Calculated properties

compound; method; work per unit area to separate the interface into two free surfaces [J m-2]; minimum distance across the interface d_min [Å]; interfacial dipole energy [eV]
orthorhombic GeS(100)/orthorhombic CaB2O4(101); r2SCAN+rVV10; 0.317; 2.10; 0.530